DFT results

PBEsol predicts that MoNb8 (I4/mmm, #139) (remark: without LO-TO splitting) has a top zone-centre optical mode of 205 cm^-1.
PET-OMat-S (machine-learned potential) predicts that Fe12Mn3Ni (Pm-3m) (remark: without LO-TO splitting) has a top zone-centre optical mode of 311 cm^-1.
SOGGA predicts that ordered Mg0.5Cd0.5O (P4/nmm, #129) (remark: without LO-TO splitting) has a top zone-centre optical mode of 555 cm^-1.
PET-OMat-S (machine-learned potential) gives C2CaFe2 (I4/mmm, #139) (remark: without LO-TO splitting) a top zone-centre optical mode of 605 cm^-1.
MACE-MPA-0 (machine-learned potential) gives GeIrSr2 (R3m, #160) (remark: without LO-TO splitting) a top zone-centre optical mode of 172 cm^-1.
PET-OMat-S (machine-learned potential) gives Os7W6 (R-3m, #166) (remark: without LO-TO splitting) a top zone-centre optical mode of 270 cm^-1.
MACE-MPA-0 (machine-learned potential) gives HfSe3Sr (Cmcm, #63) (remark: without LO-TO splitting) a top zone-centre optical mode of 232 cm^-1.
MACE-MPA-0 (machine-learned potential) gives Au4Sc3 (I4/mmm, #139) (remark: without LO-TO splitting) a top zone-centre optical mode of 205 cm^-1.